First-principles data

crystal  symmetry  case  theory  remark  surface formation energy [J/m2]  measured
CuRbTe(100)  P4/nmm  slab thickness = 7.1 Å  DFT (PBE)  -  0.1  -
Pt₄CrV(100)  C2/m  slab thickness = 12.6 Å  MACE-MPA-0 (machine-learned potential)  not the ground state  2.0  -
wurtzite ZnSe  P63mc  (10-10) surface, 10.5 Å film  CHGNet 0.3.0 (machine-learned potential)  -  0.3  ZnSe (F-43m): surface energy 0.6 J/m² ((110) face, fracture energy, fracture experiments)
orthorhombic SnAg₃(100)  -  slab thickness = 11.9 Å  DFT (PBEsol)  -  0.8  -
Ta2TiVC4  C2/m  (010) surface, 4.6 Å film  r2SCAN meta-GGA  doubtful: it includes the strain energy of another functional's geometry  3.7  -
L12 Fe3Ni  Pm-3m  (111) surface, 10.0 Å film  DFT (PBE)  doubtful: it includes the strain energy of another functional's geometry  2.1  -
theta-Al2Cu  I4/mcm  (101) surface, 3.8 Å film  DFT (PBE)  -  1.1  -
Cu₂NiPt(010)  C2/m  slab thickness = 7.9 Å  PET-OMat-S (machine-learned potential)  -  2.0  -
γ-MoC(11-20)  P-6m2  slab thickness = 10.1 Å  PET-OMat-S (machine-learned potential)  -  3.5  -
PdTiSi₂(010)  Pmc2₁  slab thickness = 9.5 Å  DFT-LDA  doubtful: it includes the strain energy of another functional's geometry  1.8  -
AlGaAsSb(11-20)  P3m1  slab thickness = 8.4 Å  PET-OMAD-S (machine-learned potential)  -  0.5  -
PbTe(110)  Fm-3m  slab thickness = 9.0 Å  DFT (PBE)  doubtful: it includes the strain energy of another functional's geometry  0.2  -
modified-fluorite RuO₂(001)  -  slab thickness = 7.2 Å  PET-OMat-S (machine-learned potential)  -  1.5  -
AlGaN2  P-4m2  (100) surface, 11.0 Å film  PET-OMat-S (machine-learned potential)  -  2.0  -
CoNi  R-3m  (11-20) surface, 4.9 Å film  r²SCAN+rVV10  doubtful: it includes the strain energy of another functional's geometry  2.8  -
hexagonal Y₂O₃(11-20)  P-3m1  slab thickness = 7.3 Å  MACE-MPA-0 (machine-learned potential)  -  1.3  Y2O3 (cubic, Ia-3): mean surface energy 1.66 J/m² (surface enthalpy)
AlB₂(11-20)  P6/mmm  slab thickness = 7.5 Å  PET-OMat-S (machine-learned potential)  -  2.1  -
Mg2CdZn2Te5  Imm2  (010) surface, 6.7 Å film  DFT-LDA  doubtful: it includes the strain energy of another functional's geometry  0.5  -
NiRuSi₄(101)  P4/mmm  slab thickness = 6.4 Å  MACE-MPA-0 (machine-learned potential)  -  1.1  -
BaSnGe2  Cmcm  (001) surface, 5.2 Å film  revPBE+D3(BJ)  -  0.7  -
MgZnO2  P3m1  (11-20) surface, 8.2 Å film  DFT-LDA  doubtful: it includes the strain energy of another functional's geometry  1.4  -
6H-ZnS(10-10)  -  slab thickness = 10.9 Å  DFT-LDA  -  1.0  -
rutile-type ZnF₂(110)  -  slab thickness = 10.0 Å  DFT (PBEsol)  -  0.5  -
CaPtGa  Pnma  (010) surface, 8.8 Å film  PET-OMat-S (machine-learned potential)  -  0.9  -